First-principles data

Q: What does vdW-DF-cx give for AgCu₂GaO₄ (I4̄2m, #121) (remark: doubtful: it relaxed to a cell whose proportions differ from the given one's by over 8%)?
A: The average volume per atom is 11.3 Å^3/atom.

Task: estimate the rVV10 result for In₃GaSe₃S (Cm, #8).
Answer: Voigt–Reuss–Hill shear modulus 14.82 GPa, Hill-averaged Young's modulus 38.04 GPa and νH 0.283

Task: estimate the GGA-PBEsol result for Sc₄In₃N₇ (R3m, #160) (-4.5% uniaxial strain along [0001], other dimensions held).
Answer: static dielectric constant κ 36.7

Task: estimate the HSE06+D3(BJ) result for ordered Sn₀.₅Ge₀.₅Se₂ (C2/m, #12) (-0.75% biaxial strain in the (100) plane).
Answer: calculated bandgap 0.76 eV

Task: estimate the r²SCAN result for Na4LiInO4 (C2).
Answer: average bond length from Li to its 4 closest atoms 2.122 Å and average bond length from Na to its 4 closest atoms 2.298 Å

Q: What does MACE-MPA-0 (machine-learned potential) give for Sc₂Ru₂Al (Immm, #71)?
A: The average volume per atom is 17.6 Å^3/atom.

Q: What does r²SCAN give for Sc₂Se₃ (Pnma, #62) (+3% biaxial strain in the (001) plane)?
A: The softest optical mode frequency at q = 0 (negative if unstable) is 50.86 1/cm.

Task: estimate the GGA-PBEsol result for Ca₂ZnGa (Fm3̄m, #225).
Answer: softest optical mode frequency at q = 0 (negative if unstable) 77.77 1/cm, electron-phonon coupling parameter 0.537 and electron MFP at 300 K 5.585 nm